Calculated properties

orthorhombic Ti2SO3 (Amm2, #38) was studied in SevenNet-l3i5 (machine-learned potential) (remark: doubtful: the cell and its end members may not have kept one structure), where its E_mix (ref. TiO2 and TiS2, both P42/mnm) equals 94.03 meV atom⁻¹.